Calculated properties

Formula & Space group & Case & Theory & DOS near E$_F$ (about ±0.4 eV) [states/eV per atom] \\
\hline
Co$_2$PtNi$_2$Al$_3$ intermetallic & Cmmm & neutral nickel-on-platinum antisite defect, 32-atom supercell & mBEEF & 0.803 \\